Crystal & Space group & Method & Remark & Result \\
\hline
B$_4$NP$_2$Sb & P3m1 & HSE06 & without LO-TO splitting & highest zone-center phonon frequency 959 cm-1 \\
Zn$_3$CaSeTe$_3$ & R3m & r2SCAN+D3(BJ)-ATM & - & theoretical smallest direct gap 1.819 eV \\